Calculated properties

r2SCAN meta-GGA gives NaNdS2 [No. 166] (at T = 300 K) a median speed of heat-carrying phonons along the lowest-κ direction of 2.0 km s⁻¹ and a κ-weighted median phonon lifetime for transport along the least conductive direction of 27 ps.